When tetragonal TiCu2Sb (No. 123) is calculated with r2SCAN+SOC, the atomic volume is 15.3 Å^3/atom. When Be2Cd3SSe4 (Imm2) is calculated with r2SCAN meta-GGA, the electron effective mass m* is 0.18 mₑ. When tetragonal HfIr2Zn (No. 123) is calculated with PET-MAD-S 1.6 (machine-learned potential), the formation enthalpy is -0.75 eV atom⁻¹. We ran r2SCAN+D4 on Ba2SeS2 (Cmc21) and found that its electron effective mass m* is 0.52 mₑ. We ran r2SCAN+D3(BJ) on monoclinic H4SnP2F2 (No. 12) (-1% biaxial strain in the (001) plane) and found that its strain-induced change in total energy is 0.577 meV per atom and its mean biaxial stress (tension positive) is -0.655 GPa. We ran mBEEF on MgSbS2Cl (C2/m) and found that its atomic volume is 23.6 Å^3/atom. We ran r2SCAN meta-GGA on tetragonal CaMgGe (No. 129) and found that its a-axis lattice constant is 4.400 Å, its c-axis lattice parameter is 7.310 Å, its crystal density is 3.215 g/cm^3 and its average nearest-neighbor distance is 2.881 Å. We ran AM05 on rhombohedral Mg2Ga3AlO8 (No. 160) (-2.25% biaxial strain in the (0001) plane) and found that its calculated bandgap is 3.45 eV.